DFT results

IrMgSr2O6 in Fm-3m, +1% biaxial strain in the (111) plane by PBE → cell volume per atom 13 A^3/atom
Al3Cu3AgPt5 in P2/m, -2% biaxial strain in the (100) plane by MACE-MPA-0 (machine-learned potential) → cell volume per atom 14 A^3/atom
BaSc2TiO6 in R32 by r2SCAN → cell volume per atom 13 A^3/atom
Ba2SnRuO6 in P4/mmm by r2SCAN (remark: doubtful) → largest atomic spin magnetic moment 1.545 μ_B
Al3C2Si in P6_3/mmc by PBEsol → cell volume per atom 12 A^3/atom
WC-type NbN by r2SCAN → single-crystal elastic constant C33 809.1 GPa, single-crystal elastic constant C44 226.4 GPa
Pb4SSe2Te in Pm by rev-vdW-DF2 → CBM effective mass 0.36 m_0
NbHfO4 in P-4m2 by PBE → electronic density of states near the Fermi level (within about 0.2 eV) 0.656 states/eV per atom
Al4NiCoRu2 in R-3m by r2SCAN → calculated bandgap energy 0.0 eV
BiPbGd in I4_1/amd by PBE+U → heat of formation -0.5 eV/atom
Ge4S3Se in R-3m by PET-OMAD-S (machine-learned potential) → heat of formation -0.3 eV/atom
Zn3Cs2GeAs4 in C222, on the lattice of Rb2Zn3GeAs4 by MS2 → calculated bandgap energy 0.0 eV